{"formula": "SiZrO4", "sg": "P21", "xc": "PBE", "⟨dNN⟩ (Si site, 7-fold coordination) [angstrom]": 2.095}